Compound  System  Theory  Remark  Standard-state Gibbs free energy change (25 °C) [kJ mol⁻¹]
aqueous conversion of [WO2(C6H6O7)(OH)]⁻ (distorted octahedral, singlet, ligand bound by 1 alcohol O and 2 carboxyl O, protonated at carboxyl O ×2) to [WO(C6H5O7)(OH)2]⁻ (octahedral, singlet, ligand bound by 1 alcohol O and 2 carboxyl O, protonated at carboxyl O)  balanced by liquid water; ligand, in any protonation state: citrate  LC-ωPBE-D3(BJ)/SMD//B3LYP-D4 with no outer waters  not checked against measurements  -9.1
aqueous conversion of [WF5(H2O)] (octahedral, doublet) to [WF5(H2O)2] (pentagonal bipyramidal, doublet)  balanced with H2O(l)  r²SCAN-D4/SMD//B3LYP-D4 with no outer waters  not checked against measurements  19.4
aqueous conversion of [Ga(C2O4)(OH)(H2O)3] (octahedral, singlet, ligand bound by 2 carboxyl O) to [Ga(C2O4)(OH)(H2O)2] (trigonal bipyramidal, singlet, ligand bound by 2 carboxyl O)  balanced by liquid water; ligand, in any protonation state: oxalate  r²SCAN-D4/SMD//B3LYP-D4 with no outer waters  not checked against measurements  14.9
aqueous conversion of [Mn(C3H4N2)(OH)(H2O)4]⁺ (distorted octahedral, sextet, ligand bound by 1 ring N, protonated at ring N) to [Mn(C3H3N2)(H2O)5]⁺ (octahedral, sextet, ligand bound by 1 ring N)  balanced by liquid water; ligand, in any protonation state: imidazole  ωB97M-V/SMD//B3LYP-D4 with no outer waters  not checked against measurements  -4.5
the aqueous conversion of [Sn(C6H4O2)(H2O)2] (distorted seesaw, singlet, ligand bound by 2 phenolic O) to [Sn(C6H4O2)] (bent, singlet, ligand bound by 2 phenolic O)  balanced by liquid water; ligand, in any protonation state: catecholate  ωB97M-V/SMD//B3LYP-D4 with no outer waters  not checked against measurements  11.1
aqueous conversion of [Co(C3H5O3)(H2O)5]⁺ (octahedral, quartet, ligand bound by 1 carboxyl O, protonated at alcohol O) to [Co(C3H5O3)(H2O)4]⁺ (octahedral, quartet, ligand bound by 1 alcohol OH and 1 carboxyl O, protonated at coordinated alcohol O)  balanced by liquid water; ligand, in any protonation state: L-lactate  LC-ωPBE-D3(BJ)/SMD//B3LYP-D4 with no outer waters  not checked against measurements  -7.1
the aqueous conversion of [Fe(C2O4)(OH)(H2O)3] (octahedral, sextet, ligand bound by 2 carboxyl O) to [Fe(C2O4)(OH)(H2O)2] (trigonal bipyramidal, sextet, ligand bound by 2 carboxyl O)  balanced by liquid water; ligand, in any protonation state: oxalate  LC-ωPBE-D3(BJ)/SMD//B3LYP-D4 with no outer waters  not checked against measurements  2.8
aqueous conversion of [NiCl2(H2O)4] (octahedral, triplet) to [NiCl2(H2O)3] (square pyramidal, triplet)  balanced with H2O(l)  LC-ωPBE-D3(BJ)/SMD//B3LYP-D4 with no outer waters  not checked against measurements  10.9